DFT results

Formula & Symmetry & Case & Method & Remark & Ionization energy [eV] \\
\hline
Ba3CrN3 (barium chromium nitride) & P63/m, hexagonal & (0001)-oriented surface, 10.8 Å slab & HSE06 & doubtful: this k-mesh is coarse for a metal & 2.1 \\